First-principles data

[HSE06 on r2SCAN geometries] In-Ga-O in the amorphous phase (In:Ga at. ratio 2:1), In atom (bonded to 5 O; to 6 O without the defect; 3.12 Å from the defect) at two interstitial H from a split H2 (charge 0; as one H on metal and a hydroxyl; the metals nearest to either H are In at 1.7 Å, Ga at 2.5 Å, In at 2.7 Å, In at 2.8 Å and In at 3.0 Å) (remark: such values missed their lab check, which had only other elements; a learned potential made the glass): quadrupole coupling C_Q of ¹¹⁵In = 248 MHz
[HSE06 on r2SCAN geometries] In-Ga-O in the amorphous phase (In:Ga at. ratio 3:1), In atom (bonded to 6 O; 3.62 Å from the defect) at an O vacancy with one H 3.6 Å away (charge -1; as H on metal; the missing O was bonded to 3 In and 1 Ga; the metals nearest to the vacant site are Ga at 1.3 Å, In at 1.7 Å, In at 2.6 Å, In at 2.6 Å and In at 3.7 Å) (remark: such values missed their lab check, which had only other elements; a learned potential made the glass; metals trap two of the electrons, and in HSE06 such forms are almost never as stable as charge +1): quadrupole coupling C_Q of ¹¹⁵In = -129 MHz
[r²SCAN] In-Zn-O in the amorphous phase (In:Zn at. ratio 2:1), In atom (bonded to 6 O; 3.46 Å from the defect) at an O vacancy holding one H (charge +1; as H on metal; the missing O was bonded to 3 In and 1 Zn; nearest metals Zn at 2.0 Å, In at 2.1 Å, In at 2.2 Å, In at 2.8 Å and In at 3.5 Å) (remark: such values missed their lab check, which had only other elements; a learned potential made the glass): quadrupole coupling C_Q of ¹¹⁵In = 90 MHz, field-gradient asymmetry η = 0.81
[LAK on r2SCAN geometries] In-Zn-O in the amorphous phase (In:Zn at. ratio 5:1), In atom (bonded to 6 O; 2.76 Å from the defect) at interstitial H (charge -1; as a hydroxyl; nearest metals In at 2.4 Å, In at 2.7 Å, In at 2.8 Å, In at 2.8 Å and Zn at 3.2 Å) (remark: such values missed their lab check, which had only other elements; a learned potential made the glass; it may ionize in a larger cell; metals trap two of the electrons, and in HSE06 such forms are almost never as stable as charge +1; includes a lasting rearrangement of the glass): quadrupole coupling C_Q of ¹¹⁵In = 280 MHz